According to LDA, L12 AlZr3 has a density of states within about 0.2 eV of the Fermi energy of 0.725 states/eV per atom and an average Fermi velocity of 3.411 10⁵ m/s.
At the GGA-PBE level, Cr3TaCN3 (P3m1) shows a density of states within about 0.2 eV of the Fermi energy of 0.403 states/eV per atom.
At the GGA-PBEsol level, a gamma-CuTi-type AgTi(100) slab (7.2 Å thick film) shows a density of states within about 0.2 eV of the Fermi energy of 0.925 states/eV per atom.
According to GGA-PBEsol, the (11-20) surface of Sr2N (R-3m) (5.7 Å film) has a density of states within about 0.2 eV of the Fermi energy of 0.632 states/eV per atom.
According to GGA-PBEsol, a TiSi(100) slab (#65) (7.2 Å thick film) (remark: doubtful) has a density of states within about 0.2 eV of the Fermi energy of 0.702 states/eV per atom.
At the LDA level, NiCoAsI (#156) shows a density of states within about 0.2 eV of the Fermi energy of 0.862 states/eV per atom and an average Fermi velocity of 3.102 10⁵ m/s.
At the revPBE level, the (101) surface of BeTa2 (I4/mcm) (9.4 Å film) shows a density of states within about 0.2 eV of the Fermi energy of 0.767 states/eV per atom.
According to GGA-PBEsol, a PaSb2(100) slab (#129) (10.7 Å thick film) has a density of states within about 0.2 eV of the Fermi energy of 1.019 states/eV per atom.
At the r²SCAN level, the (11-20) surface of HfZrCN (R3m) (9.7 Å film) shows a density of states within about 0.2 eV of the Fermi energy of 0.352 states/eV per atom.
According to LDA, alpha-SnO (P4/nmm) has a density of states within about 0.2 eV of the Fermi energy of 0.065 states/eV per atom.
According to GGA-PBEsol, W7Ti (#65) has a density of states within about 0.2 eV of the Fermi energy of 0.564 states/eV per atom.
According to GGA-PBE, a bcc Fe(111) slab (#229) (4.1 Å thick film) (remark: doubtful) has a density of states within about 0.2 eV of the Fermi energy of 1.051 states/eV per atom.
At the PBEsol+U level, TiO (#187) (remark: doubtful) shows a density of states within about 0.2 eV of the Fermi energy of 0.026 states/eV per atom.
According to r²SCAN, a two-dimensional structure of TiHf2Se3Te3 (#8) (1 monolayer) has a density of states within about 0.2 eV of the Fermi energy of 0.203 states/eV per atom.
At the GGA-PBEsol level, Ta2AsP (#44) shows a density of states within about 0.2 eV of the Fermi energy of 0.142 states/eV per atom.
At the GGA-PBE level, a sheet of 1T-PtSe2 (P-3m1) (3 layers) (remark: doubtful) shows a density of states within about 0.2 eV of the Fermi energy of 0.160 states/eV per atom.